Calculated properties

[001]-axis Σ29(730) STGB in fcc-Rh by r²SCAN (remark: not checked against measurements) → work of separation 3.98 J/m²
Σ5 (210)[001] symmetric tilt grain boundary in bcc Mo by RPBE (remark: not checked against measurements) → work of separation 3.96 J/m²
Rh2Si-terminated MnP-type RhSi(101) / 7.7 Cl atoms per nm² / Rh2Si-terminated MnP-type RhSi(101) junction, from the lower lead upward, close-packed rows aligned, the leads mutually twinned by RPBE (remark: the same calculation in r2SCAN missed its lab check; an idealized interface; the parted faces rebuild; a small or negative work is unsure) → work of separation (at the weakest cut) 0.01 J/m²
contact between two silicon-terminated (111) faces of fluorite-phase CoSi2 with 3.3 nitrogen atoms per square nanometer in between, stacking from bottom to top, close-packed rows parallel, leads aligned by GGA-PBEsol (remark: the same calculation in r2SCAN missed its lab check; an idealized interface; a lower structure may exist) → work of separation (at the weakest cut) 3.19 J/m²
Σ7 (321)[-111] symmetric tilt grain boundary in fcc Al by r²SCAN (remark: not checked against measurements) → work of separation 1.57 J/m²
the hcp Ru(0001) / 7 O atoms per nm² / hcp Ru(0001) junction, listed from the bottom up, close-packed rows parallel by RPBE (remark: the same calculation in r2SCAN missed its lab check; an idealized interface; the parted faces rebuild; a lower structure may exist) → work of separation (at the weakest cut) 2.53 J/m²
WC(11-25) twin GB (WC prototype) by RPBE (remark: not checked against measurements) → work of separation 4.45 J/m²
fcc Cu(111)/Si (3 atoms/nm²)/fcc Cu(111) interface, from the lower lead upward, close-packed rows aligned, the leads mutually twinned by r²SCAN (remark: this method missed its lab check; an idealized interface) → work of separation (at the weakest cut) 2.90 J/m²